When a free-standing (-111) film of 6 cation layers cut from monoclinic (P21/c) HfO2 (bare, doped with 2 Al for Hf and 1 O vacancy per 44 Å² cell, dopants in the second cation layer) is calculated with r2SCAN+rVV10 (remark: this method missed its lab check), the solute segregation energy E_segr from the film's mid-thickness (negative for favourable segregation) is -0.400 eV per Al.